DFT results

Task: estimate the r2SCAN+D3(BJ) result for Hf2PtSe4Te2 [Cm] (remark: doubtful).
Answer: electron band mass 1.55 m0

Task: estimate the r2SCAN meta-GGA result for MgIn2HfO6 [R3] (uniaxial strain ε = -1.5% along [11-20]).
Answer: cell volume per atom 12 Å³/atom

Q: What does r2SCAN meta-GGA give for Au2Ag8InSb [C2/m]?
A: The shortest Au–neighbor distance in the first coordination shell is 2.928 Å and the maximum distance from Au to its first-shell neighbors is 3.038 Å.

Q: What does r2SCAN meta-GGA give for FeNiAl2 [P4/mmm]?
A: The cell volume per atom is 12 Å³/atom.